Computed values

* Sn2SeS in Pmc21: optB86b-vdW formation energy -0.50 eV per atom
* Zn5Mg7O12 in P4/mmm, tetragonal: HSE06 minimum eigenvalue of the electron effective mass tensor at the HSE06 level 0.29 m_e, largest principal electron effective mass (HSE06) 0.31 m_e, minimum vertical separation between the two lowest conduction bands near the CBM (HSE06) 1.64 eV, assured DOS mass md* for electrons from HSE06 0.29 m_e, minimum vertical separation between the two lowest conduction bands near the CBM (HSE06, up to 5 eV) 1.64 eV
* ZnAgYAs2 in P3m1, trigonal, (0001) face: r2SCAN (remark: may be polar) surface energy per unit area 0.59 J m⁻²
* VBaO3 in P4/mbm, tetragonal: HSE06 magnetic moment per atom 0.00 μB per atom
* Ti5Li4O12 in C2/c, monoclinic, (100) face: r2SCAN surface energy per unit area 0.91 J m⁻²
* Cd4Pd5Mn in P4/mmm, tetragonal: r2SCAN theoretical density 10.43 g cm⁻³, decomposition energy ΔEd (compound minus competing phases) 7 meV/atom, cohesive energy 3.27 eV per atom, density of states at the Fermi energy 0.24 per eV per atom
* 1T-ZrS2 in P-3m1: r2SCAN r2SCAN electronic dielectric constant 7.89 [measured: electronic permittivity = 9.23 (CdI2 type, in the basal plane, 298 K, infrared reflectance)]
* Ir4LuB4 in P2/c, monoclinic: r2SCAN formation energy -0.58 eV per atom
* BaCuScS3 in Cmcm: the study of doping limits (r2SCAN, against HSE06's band edges) p-type Fermi-level pinning energy above the valence-band maximum -0.56 eV, n-type pinning energy below the CBM 0.21 eV
* Sc3YO6 in Ia-3, cubic: r2SCAN shear elastic modulus 79 GPa, Young modulus 207 GPa
* CaTa2O6 in Pnma, (201) surface, against: InP: band alignment (HSE06, as a correction to r2SCAN) HSE06 conduction band offset relative to InP 1.84 eV, valence-band discontinuity ΔEv seen by holes from InP (HSE06 hybrid functional) 1.96 eV, HSE06 barrier min(Φe, Φh) for injection from InP at the most stable surface 1.84 eV
* AlNaGeO4 in I-4, tetragonal: r2SCAN theoretical density 3.16 g cm⁻³, decomposition energy ΔEd (compound minus competing phases) 23 meV/atom, cohesive energy 5.24 eV per atom
* Sr4LaAsSe4 in I4/mmm, neutral Se vacancy: r2SCAN+rVV10 change in total supercell magnetisation on introducing a vacancy 1 μB
* ZnBeTe2 in I-42d, interstitial H: r2SCAN+rVV10 H binding energy (one added atom) -2.08 eV, volume occupied by a single inserted H atom 4.6 Å3
* Sc2TeO6 in P321: r2SCAN+rVV10 CB to CB+1 separation ΔE at the CBM k-point 0.37 eV, smallest energy separation to the next band among states near the valence band maximum 0.00 eV, minimum eigenvalue of the hole effective-mass tensor 9.84 m_e, effective hole mass mh* along the direction of largest mass 11.73 m_e, splitting between the spin-up and spin-down valence band maxima 0.00 eV, splitting between the top two valence bands at the VBM 0.14 eV
* BaO in P6_3/mmc, hexagonal: r2SCAN theoretical density 6.20 g cm⁻³, decomposition energy ΔEd (compound minus competing phases) 66 meV/atom, cohesive energy 5.13 eV per atom [measured: BaO (Fm-3m): density = 5.992 g/cm³, cohesive energy = 984 kJ/mol, or 5.1 eV per atom (heats of formation)]